r2SCAN+SOC run on barium nickel germanide (BaNi₂Ge) [No. 194], As at the Ge position (As_Ge), 1 of 8 replaced (remark: doubtful: it includes the strain energy of another functional's geometry) finished: substitution energy E_sub = -0.5 eV
vdW-DF3-opt1 run on Zn-Al compound Zn₃Al [No. 123], Ag at the Zn position (Ag_Zn) (next to 4 Al and 8 Zn), 1 of 24 replaced (remark: doubtful: it includes the strain energy of another functional's geometry) finished: substitution energy E_sub = -0.2 eV
MACE-MPA-0 (machine-learned potential) run on Pt2Si [I4/mmm], Re substituting for Si, 1 in 8 (remark: doubtful: it relaxed to a cell whose proportions differ from the given one's by over 8%) finished: substitution energy E_sub = 3.7 eV
LDA run on CaRhGe3 [I4mm], Mg substituting for Ca, 1 in 5 (remark: doubtful: it includes the strain energy of another functional's geometry) finished: substitution energy E_sub = 2.2 eV
PBEsol run on La-Ag-Cu-Al compound La₂AgCu₃Al₄ [No. 115], Au at the Ag position (Au_Ag), 1 of 4 replaced finished: substitution energy E_sub = -1.0 eV
r2SCAN+SOC run on barium palladium silicide (BaPd₆Si₄) [No. 187], In at the Si position (In_Si) (8-fold site), 1 of 12 replaced (remark: doubtful: it includes the strain energy of another functional's geometry) finished: substitution energy E_sub = 0.3 eV
r2SCAN+rVV10 run on Pt-Ni-Cu-Al compound PtNi₂Cu₃Al₆ [No. 99], Co at the Ni position (Co_Ni) (site 1 of 2), 1 of 8 replaced finished: substitution energy E_sub = 0.4 eV
WC run on Ta₄ZnC₂P [No. 187], Ga at the Zn position (Ga_Zn), 1 of 4 replaced (remark: doubtful: it includes the strain energy of another functional's geometry) finished: substitution energy E_sub = -0.7 eV
r²SCAN run on stannite Cu₂CdGeSe₄ [No. 121], Mo at the Ge position (Mo_Ge), 1 of 5 replaced finished: substitution energy E_sub = 0.6 eV
r²SCAN run on Au-Ag compound Au₄Ag₇ [No. 187], Pt at the Au position (Pt_Au) (11-fold site), 1 of 16 replaced finished: substitution energy E_sub = 0.1 eV
PBEsol run on niobium nickel boride (NbNiB) [No. 189], Fe at the Ni position (Fe_Ni), 1 of 9 replaced finished: substitution energy E_sub = -0.1 eV
LDA run on CdZnGeO4 [Imma], In substituting for Zn, 1 in 4 (remark: doubtful: it includes the strain energy of another functional's geometry) finished: substitution energy E_sub = 0.6 eV
r²SCAN run on LaCuO3 [Ama2], Hf substituting for La, 1 in 6 (remark: doubtful: it includes the strain energy of another functional's geometry) finished: substitution energy E_sub = -0.7 eV
PET-OMat-S (machine-learned potential) run on Ga-Sn-Bi compound Ga₂SnBi₂ [No. 139], Ag at the Bi position (Ag_Bi), 1 of 10 replaced finished: substitution energy E_sub = 0.0 eV
r²SCAN run on Zr-In-Sn compound Zr₂InSn [No. 123], Tl at the In position (Tl_In), 1 of 8 replaced finished: substitution energy E_sub = 0.6 eV
SevenNet-l3i5 (machine-learned potential) run on Pd-In-Ga compound Pd₂InGa [No. 194], Sn at the In position (Sn_In), 1 of 8 replaced finished: substitution energy E_sub = 0.1 eV